Calculated properties

At the PBEsol level, WRh<sub>3</sub> (Pm-3m) shows a density of states within about 0.2 eV of the Fermi energy of 0.723 states/eV per atom and a Fermi-surface average of v<sub>F</sub> of 3.959 10⁵ m/s. According to r2SCAN, ScCoC2 (Amm2) has a Θ<sub>D</sub> (elastic) of 683.8 K. According to PBEsol, Si<sub>3</sub>Ru<sub>2</sub>C<sub>2</sub>N<sub>3</sub> (R3m) (pressurized to 16 GPa) has a volume per atom of 8.4 Å^3/atom. According to PBEsol, Y<sub>4</sub>SeS<sub>4</sub> (C2/m) has a volume per atom of 23.4 Å^3/atom. According to PBEsol, CdAuF<sub>5</sub> (P-1) (remark: without LO-TO splitting) has a maximum zone-center phonon frequency (no LO-TO splitting) of 582 cm⁻¹. At the SCAN+rVV10 level, RuAsP (P2/m) shows a volume per atom of 15.4 Å^3/atom. According to PET-OMat-S (machine-learned potential), Heusler TaCo<sub>2</sub>Al (under biaxial strain of +1% in the (001) plane, other dimensions fixed) has a strain-induced change in total energy of 3.577 meV/atom and a half-trace of the in-plane stress tensor (compression negative) of 4.331 GPa. According to r2SCAN+D3(BJ), AsSb<sub>5</sub> (Cm) (biaxially strained by -0.8% in the (001) plane) has a longest As–X distance (X = first-shell neighbor) of 2.705 Å and a relative change in the (001) interplanar spacing of 1.090 %.